Calculated properties

According to r2SCAN+rVV10, a slab model of the tetragonal Hf<sub>0.5</sub>Zr<sub>0.5</sub>O<sub>2</sub> (110) surface (P42/nmc, free-standing, 6 cation layers) (indexed on a 3.6 × 3.6 × 5.2 Å cell, Hf and Zr in alternate planes, with 1 × (3 O replaced by 2 N) on each face per 26 Å² cell) (remark: not checked against measurements; the film left that phase as it relaxed, and what it became depends on the search) has an average metal–nitrogen bond distance for N bonded to 4 cations on the side with the higher vacuum level of 2.19 angstrom, an average Bader charge of N bonded to 4 cations at the surface with the higher vacuum level of -1.73 e, an average metal–oxygen bond distance for O bonded to 2 cations on the side with the higher vacuum level of 2.03 angstrom and an average Bader charge of O bonded to 2 cations at the surface with the higher vacuum level of -1.29 e.
According to r2SCAN+rVV10, a freestanding (111)-oriented HfO<sub>2</sub> thin film 5 cation layers thick, cut from the ferroelectric orthorhombic Pca2_1 phase (polar axis c, with 1 × (3 O replaced by 2 N) on each face per 45 Å² cell) (remark: not checked against measurements) has a mean bond length of N bound to 4 cations (inside the film) of 2.14 Å and a mean Bader charge of N bound to 4 cations (inside the film) of -1.68 e.
At the r2SCAN+rVV10 level, a freestanding (101)-oriented ZrO<sub>2</sub> thin film 8 cation layers thick, cut from the ferroelectric orthorhombic Pca2_1 phase (polar axis c, with 1 × (3 O replaced by 2 N) on each face per 37 Å² cell, faces named by its polarization as cut) (remark: not checked against measurements; the film left that phase as it relaxed, and what it became depends on the search) shows a mean bond length of N bound to 4 cations (inside the film) of 2.17 Å and a mean Bader charge of N bound to 4 cations (inside the film) of -1.68 e.